DFT results

Crystal, Space group, Theory, Result
Cd5Zn3Se4Te4, R3m, Stillinger-Weber (force field), elastic modulus C44 21.28 GPa; ν (Hill average) 0.303; isotropic aggregate V_P 3.762 km s⁻¹; aggregate shear-wave velocity V_S 2.000 km s⁻¹; Debye temperature from elastic constants 217.8 K
SrCo2CuO4, P4/mmm, SevenNet-l3i5 (machine-learned potential), elastic modulus C44 13.27 GPa; highest Γ-point phonon frequency of the simulation cell 452.1 1/cm; ν (Hill average) 0.348; isotropic aggregate V_P 4.626 km s⁻¹; aggregate shear-wave velocity V_S 2.231 km s⁻¹; Debye temperature from elastic constants 310.5 K
W2TiMoSe8, No. 156, rVV10, elastic modulus C44 11.11 GPa; ν (Hill average) 0.260
Ir3PtAl4, No. 123, PET-OMAD-S (machine-learned potential), elastic modulus C44 109.5 GPa; ν (Hill average) 0.332; isotropic aggregate V_P 4.875 km s⁻¹; aggregate shear-wave velocity V_S 2.445 km s⁻¹; Debye temperature from elastic constants 341.6 K